First-principles data

r2SCAN+rVV10 gives the 4H-SiC(000-1) surface with every top-layer C capped by one H, after 9.2 H per nm² are exchanged for Br (lateral cell area of 0.98 nm²) (remark: a rebuilt layer, which a real surface needn't reach; on the hexagonally stacked one of this polytype's two terraces) a Q_Bader (mean, before modification) of surface Si that ends up bonded to 1 added Br of 2.91 e, a mean Bader charge of surface Si bonded to 1 added Br, after modification of 2.84 e, an initial mean bond distance to back-bonded C neighbors, intact bonds, for surface Si that takes up 1 added Br of 1.873 Å and a mean Si–C back-bond length after modification, intact back bonds of surface Si bonded to 1 added Br of 1.885 Å. r2SCAN+rVV10 gives bare SrO-terminated tetragonal SrTiO3(001) after adsorption of 9.9 HF per nm² (lateral cell area of 1.21 nm²) (remark: a rebuilt layer, which a real surface needn't reach) a Q_Bader (mean, before modification) of surface Sr that ends up bonded to 3 added F of 1.61 e, a mean Bader charge of surface Sr bonded to 3 added F, after modification of 1.69 e, an initial mean bond distance to back-bonded O neighbors, intact bonds, for surface Sr that takes up 3 added F of 2.667 Å and a mean Sr–O back-bond length after modification, intact back bonds of surface Sr bonded to 3 added F of 2.796 Å. r2SCAN+rVV10 predicts that a rearranged form of bare β-Si3N4(0001), after adsorbing 9.3 HF per nm² (1.50 nm² cell) (remark: a rebuilt layer, which a real surface needn't reach) has a Q_Bader (mean, before modification) of surface Si that ends up bonded to 1 added F of 3.11 e, a mean Bader charge of surface Si bonded to 1 added F, after modification of 3.27 e, an initial mean bond distance to back-bonded N neighbors, intact bonds, for surface Si that takes up 1 added F of 1.730 Å and a mean Si–N back-bond length after modification, intact back bonds of surface Si bonded to 1 added F of 1.710 Å.